Calculated properties

Ta on the Si sublattice at the coincidence interface of Si-terminated CoSi2(111) against a graphene bilayer, a single solute atom per 1.10 nm², 3:7 in-plane cell ratio, misoriented by 10.9°, graphene strained 0.1%/0.1% | r2SCAN+rVV10 (remark: not checked against measurements; an idealized interface, with no sites tried inside the graphene) | segregation energy from a substitutional site in bulk CoSi2 (negative if bound) (most stable site): -0.29 eV
C_Si at the coincidence-site-lattice interface between Si-terminated CoSi2(111) and N-terminated wurtzite AlN(000-1), one solute per 1.10 nm² of interface, lattice-matched at 9:13 surface cells with a 13.9° twist, mismatch strain of 0.7% and 0.7% taken up by AlN | RPBE (remark: not checked against measurements; an idealized interface, with no sites tried inside the AlN; may depend strongly on the coverage) | segregation energy from a substitutional site in bulk CoSi2 (negative if bound) (most stable site): -1.00 eV
Cl substituting for Si at the coincidence interface of Si-terminated CoSi2(111) with bcc Ta(110), one solute atom per 1.22 nm², matched at 5:8 surface cells, rotated by 24.7°, Ta strained by 0.5% and -1.5% | GGA-PBEsol (remark: not checked against measurements; an idealized interface, with no sites tried inside the Ta) | segregation energy from a substitutional site in bulk CoSi2 (negative if bound) (most stable site): -0.82 eV